Computed values

With GGA-PBEsol, we obtain for orthorhombic Ta<sub>4</sub>ZnPd<sub>5</sub> in Cmmm an energy of formation of -0.3 eV/atom.

Calculations on orthorhombic WMo<sub>2</sub>C<sub>3</sub> in Amm2 with PET-OMat-S (machine-learned potential) yield a volume of 10 Å³/atom.